Simulation summary

a-SiC:H with 42 at.% H (modeled as Si<sub>40</sub>C<sub>44</sub>H<sub>60</sub>), one Xe atom, site of lowest insertion energy in one supercell, nearest atom of the unperturbed glass 2.51 Å from its center, tightest contact Xe–H 2.63 Å | r2SCAN+rVV10 (remark: not checked against measurements; the glass is a bond-switching model) | solution energy (from the free gas, negative if bound): 0.10 eV | zero-point correction to the solution energy: 0.01 eV
fluorite calcium fluoride, vacancy–hydrogen complex (V<sub>Ca</sub>–H<sub>i</sub>), lowest-energy configuration for each charge state | HSEsol (remark: not checked against measurements) | lowest principal value of the elastic dipole (positive if it expands the crystal) (charge -1, Fermi level at the valence band top): 3.3 eV | middle principal value of the elastic dipole (positive if it expands the crystal) (charge -1, Fermi level at the valence band top): 6.2 eV | highest principal value of the elastic dipole (positive if it expands the crystal) (charge -1, Fermi level at the valence band top): 6.6 eV